Calculated properties

PET-MAD, on structures that it relaxed and DFT didn't gives TaNi<sub>5</sub>Be<sub>2</sub> (112) (space group P4/mmm, No. 123) (remark: on (112), nearest to Ni) a barrier to splitting gaseous N2 by a learned potential, which relaxed the structures of 0.28 eV, a barrier to splitting adsorbed N2 by a learned potential, which relaxed the structures of 0.72 eV, a transition-state energy for splitting N2 by a learned potential, which relaxed the structures of 0.28 eV and an energy of N2's fragments side by side by a learned potential, which relaxed the structures of -0.36 eV.

PET-MAD, on structures that it relaxed and DFT didn't gives CeIr<sub>3</sub>B (100) (space group Pm-3m, No. 221) (remark: on the CeIr side of (100), next to Ce and Ir) a barrier to splitting gaseous N2 by a learned potential, which relaxed the structures of 0.13 eV, a barrier to splitting adsorbed N2 by a learned potential, which relaxed the structures of 1.43 eV, a transition-state energy for splitting N2 by a learned potential, which relaxed the structures of 0.13 eV and an energy of N2's fragments side by side by a learned potential, which relaxed the structures of -0.78 eV.

PET-MAD, on structures that it relaxed and DFT didn't gives TaWB<sub>2</sub> (001) (space group Pmmn, No. 59) (remark: on the first side of (001), nearest to B) a barrier to splitting gaseous N2 by a learned potential, which relaxed the structures of 0.62 eV.

PET-MAD, on structures that it relaxed and DFT didn't gives Ti<sub>2</sub>WC<sub>3</sub> (01-12) (space group P-3m1, No. 164) (remark: on (01−12), next to C and Ti) a barrier to splitting gaseous N2 by a learned potential, which relaxed the structures of 2.00 eV and an energy of N2's fragments side by side by a learned potential, which relaxed the structures of -0.46 eV.